DFT results

Formula & System & Theory & Shortest bond length between an C atom of the adsorbate and an Hf atom of the surface [Å] & Largest change in Co–C bond distance upon adsorption [Å] & Largest change in d(C–C) from the free to the adsorbed molecule [Å] \\
\hline
CoCp2 adsorbed on hydroxylated monoclinic HfO2(-111), with 2.3 terminal OH, 2.3 bridging OH and 2.3 H2O per nm² & molecular adsorption, coverage 0.76 nm⁻² & r2SCAN+rVV10 & 2.82 & 0.100 & 0.028 \\